Relaxed structures from a DFT study of an ordered monolayer of the phosphonic acid C6H7O3P (R-PO(OH)2 → RPO3* + H2, R = phenyl) on bare Pt(111)

They can include metastable forms, forms that only their symmetry keeps from distorting, and reference structures, such as a clean host or a free molecule. Many lattices were held, and may come from another functional. Learned potentials proposed many of the starting structures, and made any amorphous part.

A slab (12 C, 10 H, 6 O, 2 P and 24 Pt atoms), relaxed in rev-vdW-DF2 with the first 12 atoms held:
54
Lattice="-8.3268 0 0 0 -4.8075 0 0 0 36" pbc="T T F"
Pt -5.551 -3.205 1
Pt -2.776 -3.205 1
Pt 0 -3.205 1
Pt -6.939 -0.801 1
Pt -4.163 -0.801 1
Pt -1.388 -0.801 1
Pt -6.939 -4.006 3.266
Pt -4.163 -4.006 3.266
Pt -1.388 -4.006 3.266
Pt -5.551 -1.603 3.266
Pt -2.776 -1.603 3.266
Pt 0 -1.603 3.266
Pt -6.939 -2.412 5.522
Pt -2.776 -0.009 5.522
Pt -4.163 -2.413 5.572
Pt -1.389 -2.414 5.571
Pt -5.552 -0.009 5.573
Pt 0 -0.01 5.571
Pt -5.54 -3.219 7.846
Pt -2.78 -3.201 7.845
Pt -0.014 -3.224 7.84
Pt -6.937 -0.796 7.845
Pt -4.177 -0.815 7.845
Pt -1.376 -0.821 7.843
O -2.776 -3.337 9.906
O -8.233 -3.168 9.901
O -5.656 -3.163 9.907
O -6.942 -0.933 9.906
O -4.062 -0.76 9.905
O -1.485 -0.765 9.909
P -6.95 -2.421 10.358
P -2.77 -0.018 10.36
C -6.961 -2.42 12.144
C -2.781 -0.013 12.146
H -8.288 -4.121 12.283
H -4.122 -3.127 12.251
H -1.45 -1.707 12.319
H -5.628 -0.722 12.285
C -3.556 -3.867 12.823
C -7.717 -3.374 12.84
C -6.208 -1.463 12.841
C -2.041 -0.965 12.861
C -3.583 -3.869 14.217
C -7.73 -3.358 14.234
C -6.223 -1.46 14.235
C -2.073 -0.955 14.255
H -4.183 -3.123 14.742
H -8.321 -4.101 14.773
H -1.499 -1.701 14.809
H -5.643 -0.71 14.776
C -6.986 -2.402 14.931
C -2.843 -0.007 14.932
H -7 -2.391 16.025
H -2.868 -0.005 16.026

A slab (12 C, 10 H, 6 O, 2 P and 24 Pt atoms), relaxed in rev-vdW-DF2 with the first 12 atoms held:
54
Lattice="-1.3878 7.2112 0 -5.5512 0 0 0 0 36" pbc="T T F"
Pt -5.551 1.603 1
Pt -2.776 1.603 1
Pt -4.163 4.006 1
Pt -1.388 4.006 1
Pt -5.551 6.41 1
Pt -2.776 6.41 1
Pt -4.163 0.801 3.266
Pt -1.388 0.801 3.266
Pt -5.551 3.205 3.266
Pt -2.776 3.205 3.266
Pt -4.163 5.609 3.266
Pt -1.388 5.609 3.266
Pt -6.93 7.192 5.527
Pt -4.16 2.381 5.559
Pt -1.374 2.382 5.562
Pt -5.543 4.785 5.57
Pt -2.766 4.798 5.556
Pt -4.153 7.204 5.58
Pt -4.136 3.962 7.841
Pt -5.501 6.357 7.827
Pt -2.739 1.543 7.874
Pt -5.516 1.571 7.857
Pt -1.34 3.965 7.859
Pt -2.753 6.358 7.854
O -5.509 1.409 9.936
O -2.763 1.7 9.948
O -4.047 3.932 9.883
O -1.445 3.899 9.931
O -5.605 6.387 9.863
O -2.65 6.422 9.924
P -2.76 3.199 10.372
P -6.882 7.124 10.362
H -4.878 2.504 12.143
H -4.804 6.168 12.107
C -6.779 7.047 12.145
C -2.862 3.271 12.153
H -0.884 4.08 12.437
H -1.803 0.69 12.461
C -5.614 6.539 12.742
C -4.053 2.856 12.765
C -0.902 0.295 12.936
C -1.798 3.746 12.929
C -5.518 6.498 14.133
C -4.168 2.902 14.153
C -0.793 0.252 14.327
C -1.927 3.795 14.317
H -5.089 2.566 14.626
H -4.618 6.085 14.595
H -1.615 0.627 14.942
C -3.106 3.37 14.929
H -1.104 4.177 14.921
C -6.572 6.963 14.923
H -3.201 3.407 16.019
H -6.491 6.932 16.013

A slab (12 C, 10 H, 6 O, 2 P and 24 Pt atoms), relaxed in rev-vdW-DF2 with the first 12 atoms held:
54
Lattice="-8.3268 0 0 0 -4.8075 0 0 0 36" pbc="T T F"
Pt -5.551 -3.205 1
Pt -2.776 -3.205 1
Pt 0 -3.205 1
Pt -6.939 -0.801 1
Pt -4.163 -0.801 1
Pt -1.388 -0.801 1
Pt -6.939 -4.006 3.266
Pt -4.163 -4.006 3.266
Pt -1.388 -4.006 3.266
Pt -5.551 -1.603 3.266
Pt -2.776 -1.603 3.266
Pt 0 -1.603 3.266
Pt -2.778 -0.024 5.523
Pt -6.942 -2.388 5.56
Pt -4.159 -2.43 5.568
Pt -1.395 -2.432 5.568
Pt -5.549 -0.011 5.558
Pt -0.006 -0.011 5.557
Pt -5.551 -3.222 7.822
Pt -0.021 -3.226 7.834
Pt -1.38 -0.85 7.811
Pt -4.189 -0.846 7.823
Pt -2.787 -3.244 7.883
Pt -6.95 -0.83 7.893
O -8.23 -3.208 9.882
O -5.641 -3.211 9.862
O -4.067 -0.882 9.871
O -1.479 -0.879 9.852
O -2.779 -3.471 9.987
O -6.942 -0.62 9.997
P -6.931 -3.92 10.369
P -2.768 -0.171 10.36
H -1.472 -2.175 11.958
H -5.626 -1.923 11.962
C -6.903 -3.661 12.139
C -2.743 -0.43 12.129
H -4.022 -3.563 12.578
C -6.177 -2.572 12.65
C -2.019 -1.52 12.644
H -8.189 -0.523 12.593
C -7.636 -4.484 13
C -3.47 -4.408 12.988
C -6.169 -2.338 14.024
C -2.003 -1.743 14.02
C -3.467 -4.652 14.362
C -7.641 -4.229 14.371
H -1.425 -2.578 14.419
H -5.592 -1.5 14.419
C -6.901 -3.161 14.884
C -2.726 -0.91 14.878
H -4.036 -3.996 15.025
H -8.216 -0.071 15.036
H -6.9 -2.964 15.96
H -2.713 -1.094 15.957

A slab (12 C, 10 H, 6 O, 2 P and 28 Pt atoms), relaxed in rev-vdW-DF2 with the first 14 atoms held:
58
Lattice="-9.7146 -2.4037 0 0 -4.8075 0 0 0 36" pbc="T T F"
Pt -6.939 -5.609 1
Pt -4.163 -5.609 1
Pt -8.327 -3.205 1
Pt -5.551 -3.205 1
Pt -2.776 -3.205 1
Pt 0 -3.205 1
Pt -1.388 -0.801 1
Pt -8.327 -6.41 3.266
Pt -6.939 -4.006 3.266
Pt -4.163 -4.006 3.266
Pt -1.388 -4.006 3.266
Pt -5.551 -1.603 3.266
Pt -2.776 -1.603 3.266
Pt 0 -1.603 3.266
Pt -8.332 -4.804 5.533
Pt -5.551 -4.829 5.529
Pt -2.771 -4.804 5.532
Pt -6.959 -2.401 5.539
Pt -4.145 -2.402 5.54
Pt -0.008 -4.806 5.599
Pt -1.381 -2.402 5.598
Pt -6.914 -5.625 7.833
Pt -4.201 -5.621 7.833
Pt -5.556 -3.216 7.771
Pt -2.8 -3.191 7.848
Pt -8.311 -3.192 7.851
Pt -0.016 -3.208 7.876
Pt -1.381 -0.805 7.875
O -6.962 -5.558 9.909
O -4.148 -5.555 9.909
O -9.557 -5.531 9.933
O -8.228 -3.32 9.921
O -2.879 -3.319 9.917
O -1.554 -0.724 9.932
P -8.245 -4.811 10.374
P -2.864 -4.809 10.373
C -8.231 -4.801 12.16
C -2.88 -4.793 12.159
H -6.826 -6.434 12.317
H -9.642 -3.163 12.276
H -1.454 -3.167 12.27
H -4.301 -1.603 12.321
C -9.031 -3.871 12.843
C -2.073 -3.867 12.839
C -7.433 -5.71 12.867
C -3.688 -5.691 12.869
C -9.024 -3.853 14.237
C -2.085 -3.839 14.233
C -7.434 -5.684 14.262
C -3.692 -5.655 14.264
H -6.825 -6.401 14.817
H -9.639 -3.122 14.767
H -1.467 -3.11 14.76
H -4.311 -1.555 14.821
C -8.224 -4.756 14.945
C -2.896 -4.73 14.944
H -8.219 -4.736 16.038
H -2.905 -4.702 16.037

A slab (12 C, 10 H, 6 O, 2 P and 28 Pt atoms), relaxed in rev-vdW-DF2 with the first 14 atoms held:
58
Lattice="-5.5512 -4.8075 0 1.3878 -7.2112 0 0 0 36" pbc="T T F"
Pt -4.163 -10.416 1
Pt -2.776 -8.012 1
Pt 0 -8.012 1
Pt -4.163 -5.609 1
Pt -1.388 -5.609 1
Pt -2.776 -3.205 1
Pt 0 -3.205 1
Pt -4.163 -8.814 3.266
Pt -1.388 -8.814 3.266
Pt -2.776 -6.41 3.266
Pt 0 -6.41 3.266
Pt -4.163 -4.006 3.266
Pt -1.388 -4.006 3.266
Pt 0 -1.603 3.266
Pt -1.386 -7.207 5.543
Pt -5.54 -4.821 5.543
Pt 0.004 -4.824 5.539
Pt -1.402 -2.414 5.546
Pt -2.771 -9.597 5.557
Pt -4.149 -7.194 5.569
Pt -2.762 -4.809 5.583
Pt -4.166 -10.406 7.79
Pt 0.047 -8.049 7.783
Pt 0.014 -3.222 7.817
Pt -2.781 -8.034 7.87
Pt -4.15 -5.661 7.898
Pt -1.377 -5.589 7.876
Pt -2.74 -3.217 7.878
O -4.075 -10.412 9.819
O -0.057 -8.035 9.811
O -2.631 -7.919 9.948
O -1.274 -5.745 9.97
O -4.234 -5.484 9.991
O -2.889 -3.302 9.957
P -1.285 -7.247 10.365
P -4.232 -3.98 10.377
H -3.768 -8.957 11.868
H -1.75 -2.262 11.866
C -3.071 -10.989 12.141
C -1.057 -7.44 12.13
C -3.544 -9.742 12.595
C -0.584 -8.685 12.589
H -3.905 -5.793 12.686
H -1.608 -5.422 12.667
C -1.308 -6.404 13.037
C -4.205 -4.809 13.052
C -3.716 -9.527 13.959
C -1.796 -1.683 13.954
H -4.077 -8.556 14.312
H -1.435 -2.652 14.309
C -1.147 -6.632 14.405
C -4.362 -4.575 14.419
C -3.412 -10.539 14.872
C -0.709 -7.877 14.863
H -1.346 -5.824 15.114
H -4.16 -5.379 15.132
H -3.536 -10.363 15.944
H -0.582 -8.048 15.935

A slab (12 C, 10 H, 6 O, 2 P and 28 Pt atoms), relaxed in rev-vdW-DF2 with the first 14 atoms held:
58
Lattice="-9.7146 -2.4037 0 0 -4.8075 0 0 0 36" pbc="T T F"
Pt -6.939 -5.609 1
Pt -4.163 -5.609 1
Pt -8.327 -3.205 1
Pt -5.551 -3.205 1
Pt -2.776 -3.205 1
Pt 0 -3.205 1
Pt -1.388 -0.801 1
Pt -8.327 -6.41 3.266
Pt -6.939 -4.006 3.266
Pt -4.163 -4.006 3.266
Pt -1.388 -4.006 3.266
Pt -5.551 -1.603 3.266
Pt -2.776 -1.603 3.266
Pt 0 -1.603 3.266
Pt -5.569 -4.804 5.523
Pt -2.762 -4.806 5.524
Pt -4.165 -2.429 5.538
Pt -8.344 -4.811 5.58
Pt -9.701 -2.408 5.579
Pt -6.942 -2.389 5.563
Pt -1.388 -2.39 5.562
Pt -4.17 -5.602 7.767
Pt -5.526 -3.197 7.842
Pt -2.815 -3.196 7.84
Pt -1.42 -0.82 7.85
Pt -9.709 -5.596 7.866
Pt -6.916 -5.628 7.853
Pt -8.344 -3.191 7.866
O -6.855 -5.498 9.93
O -8.183 -3.28 9.924
O -5.588 -3.269 9.911
O -2.749 -3.27 9.907
O -0.154 -3.281 9.924
O -1.483 -0.691 9.925
P -6.884 -4.005 10.374
P -1.454 -4.007 10.371
C -6.871 -3.981 12.16
C -1.475 -3.988 12.157
H -5.476 -5.63 12.312
H -8.268 -2.335 12.289
H -0.082 -2.34 12.301
H -2.867 -0.834 12.292
C -2.286 -4.9 12.848
C -6.064 -4.889 12.861
C -7.652 -3.042 12.851
C -0.703 -3.049 12.856
C -2.323 -4.865 14.242
C -7.625 -3.017 14.245
C -0.743 -3.026 14.25
C -6.04 -4.852 14.255
H -5.427 -5.569 14.805
H -8.23 -2.281 14.78
H -0.144 -2.29 14.792
H -2.941 -0.776 14.785
C -6.818 -3.918 14.946
C -1.555 -3.93 14.941
H -6.798 -3.895 16.039
H -1.587 -3.907 16.034

A slab (6 C, 5 H, 3 O, 1 P and 16 Pt atoms), relaxed in rev-vdW-DF2 with the first 8 atoms held:
31
Lattice="2.7756 4.8075 0 -2.7756 4.8075 0 0 0 36" pbc="T T F"
Pt 0 1.603 1
Pt -1.388 4.006 1
Pt 1.388 4.006 1
Pt 0 6.41 1
Pt 0 3.205 3.266
Pt -1.388 5.609 3.266
Pt 1.388 5.609 3.266
Pt 0 8.012 3.266
Pt -0.007 0.012 5.54
Pt -1.388 2.404 5.543
Pt 0.008 4.819 5.539
Pt 1.388 2.409 5.593
Pt -1.387 4.031 7.772
Pt 0.017 1.637 7.882
Pt 1.389 4.011 7.871
Pt -0.016 6.444 7.88
O 1.392 4.125 9.945
O -0.102 1.563 9.957
O 0.098 6.363 9.954
P 1.387 5.611 10.405
C 1.381 5.598 12.191
H -1.394 2.954 12.338
H 1.382 3.44 12.327
C 1.377 4.38 12.886
C 1.377 6.816 12.888
C 1.366 4.387 14.282
C 1.367 6.811 14.282
H -1.41 2.952 14.824
H 1.364 3.438 14.824
C 1.361 5.598 14.978
H 1.353 5.599 16.071

A slab (6 C, 5 H, 3 O, 1 P and 16 Pt atoms), relaxed in rev-vdW-DF2 with the first 8 atoms held:
31
Lattice="-5.5512 0 0 0 -4.8075 0 0 0 36" pbc="T T F"
Pt -2.776 -3.205 1
Pt 0 -3.205 1
Pt -4.163 -0.801 1
Pt -1.388 -0.801 1
Pt -4.163 -4.006 3.266
Pt -1.388 -4.006 3.266
Pt -2.776 -1.603 3.266
Pt 0 -1.603 3.266
Pt -4.172 -2.421 5.543
Pt -1.382 -2.422 5.543
Pt -2.777 -0.048 5.561
Pt -0.002 -0.003 5.572
Pt -2.778 -3.241 7.793
Pt 0 -3.282 7.863
Pt -4.141 -0.839 7.873
Pt -1.419 -0.834 7.872
O -0.008 -3.147 9.943
O -4.258 -0.935 9.938
O -1.317 -0.931 9.945
P -0.015 -1.655 10.395
C -5.544 -1.648 12.18
H -3.867 -3.018 12.275
H -1.664 -0.289 12.361
C -4.576 -2.414 12.85
C -0.917 -0.877 12.901
C -4.535 -2.403 14.243
C -0.867 -0.875 14.295
H -3.786 -3 14.768
H -1.584 -0.274 14.861
C -5.454 -1.634 14.964
H -5.419 -1.628 16.057
